triclinic Na3BiO(OH)4·2H2O (space group P-1, No. 2)
functional: r2SCAN shifted to the HSE06 gap with spin–orbit coupling
static refractive index n(0): 1.69
ion-clamped dielectric constant: 2.87
refractive index at 589 nm: 1.73
long-wavelength birefringence: 0.066
birefringence (λ = 589 nm): 0.079
reciprocal dispersive power: 31

tetragonal Rb2NpI5Cl (space group I4mm, No. 107)
functional: r2SCAN+rVV10 shifted to the HSE06 gap
static refractive index n(0): 1.99
ion-clamped dielectric constant: 3.95
refractive index at 589 nm: 2.16
long-wavelength birefringence: 0.016
birefringence (λ = 589 nm): 0.025
direct absorption onset at α = 1 μm⁻¹: 2.25 eV